DFT results

With HSE06, we obtain for an aluminum substitutional on magnesium in ordered Mg0.8Zn0.2O [C2/m, monoclinic] (4i Wyckoff site with reduced coordinates (0.2, 0, 0.8)) a transition level above valence band (+1/0) of 5.36 eV and a transition level below conduction band (+1/0) of 0.04 eV.
Calculations on an arsenic self-interstitial in InAl2As3 [Cc, monoclinic] with r2SCAN+rVV10 with HSE06 band edges (remark: further charges may be stable) yield a transition level above valence band (+3/+2) of 0.20 eV, a transition level below conduction band (+3/+2) of 1.84 eV, a transition level above valence band (+2/+1) of 0.22 eV, a transition level below conduction band (+2/+1) of 1.81 eV, a transition level above valence band (+1/0) of 0.57 eV and a transition level below conduction band (+1/0) of 1.47 eV.